Calculated properties

At the r2SCAN+U level, Cu2NiGeO4 in Fmm2 shows a partial DOS of Cu 3d states at EF per eV and Cu atom of 0.38, a partial DOS of Ni 3d states at EF per eV and Ni atom of 0.018, a partial DOS of Ge 4s states at EF per eV and Ge atom of 0.003, a partial DOS of Ge 4p states at EF per eV and Ge atom of 0.003 and a partial DOS of O 2p states at EF per eV and O atom of 0.048.